GeSnS2Se2, two-dimensional structure, +1.2% uniaxial strain along the shortest lattice vector by DFT-LDA => ionization potential 6.26 eV
Sn3GeSSe2Te, sheet by DFT (PBE) (remark: doubtful) => ionization potential 4.48 eV
Hf3Se5S, two-dimensional structure, in-plane strain: +0.8%, biaxial by DFT (PBE) => ionization potential 5.75 eV
PbO, two-dimensional structure by DFT (PBE) => ionization potential 4.51 eV
As2Sb2S3Te3, sheet by HSEsol (remark: doubtful) => ionization potential 5.09 eV
In6TeS2Se3, two-dimensional structure, in-plane strain: +2.4%, biaxial by DFT-LDA => ionization potential 5.93 eV
Sn2SbPCl2, sheet by HSE06@PBE (remark: doubtful) => ionization potential 5.50 eV
AgInI2, sheet, -1.6% uniaxial strain along a shortest lattice vector by DFT (PBE) => ionization potential 5.54 eV
Bi2Te3, two-dimensional structure by DFT (PBE) => ionization potential 5.44 eV
CdH2O2, sheet by rSCAN => ionization potential 4.70 eV
CuF2, two-dimensional structure, in-plane strain: -1.2%, biaxial by rSCAN => ionization potential 7.97 eV
CdF2, sheet, +3% biaxial strain in its plane by DFT (PBE) => ionization potential 8.62 eV
GaTe, sheet, on the lattice of GaSe by DFT (PBE) => ionization potential 4.46 eV
GeBi2SeTe3, two-dimensional structure by HSE06 hybrid DFT (remark: doubtful) => ionization potential 5.29 eV
Cd2ZnCl6, sheet by DFT (PBE) => ionization potential 7.93 eV
SnSSe, two-dimensional structure by WC (remark: doubtful) => ionization potential 5.88 eV